First-principles data

When Zn on Al's site next to interstitial H in wurtzite AlN [P63mc] (charge -1, spin 1/2, about Cs symmetry, nucleus: Al with 4 N at 1.84 to 1.91 Å, 3.9 Å from the atom with the most spin, mean of 2 alike) is calculated with DFT-HSE06 (remark: this charge is never the stable one), the quadrupole coupling constant CQ(²⁷Al) is -3.95 MHz, the asymmetry parameter of the electric-field-gradient (EFG) tensor is 0.46, the spin-up minus spin-down electron count in the atom's Voronoi cell is 0.014 electrons, the s-orbital spin population in the atom's PAW sphere is 0.004 electrons, the PAW-sphere p spin population of the atom is 0.008 electrons and the d-projected spin magnetization within the atom's PAW sphere is 0.002 electrons.